DFT results

Nb incorporated on the W sublattice ($\mathrm{Nb_{W}}$) in WMoS$_3$Se [P3m1, No. 156] (site fraction 1/4) was studied in r2SCAN+D3(BJ), where its lattice constant a equals 3.227 Å, its lattice constant c equals 12.37 Å, its mean distance from the doped site to its 6 nearest neighbours equals 2.446 Å and its change in volume per atom equals 0.363 %.